GeHgSe in P3m1 was studied in HSE06 + SOC, where its S_undoped(300 K) equals -54 μV/K. Ag₈SeTe₃ in P1 was studied in r2SCAN + SOC (remark: The undoped crystal's own electrons and holes change the coefficient by 10 μV/K or more up to 10¹⁹ per cm³ at 600 K and up to 10²⁰ at 900 K, and the second set's often at heavier doping and lower temperature too. Those values, of which some even have their sign reversed, hang on the gap, and on giving electrons and holes the same relaxation time. r2SCAN usually makes a gap too narrow. HSE06 gives these bands a gap of 0.56 eV), where its S (undoped, third-best conducting axis, 900 K) equals -22 μV/K.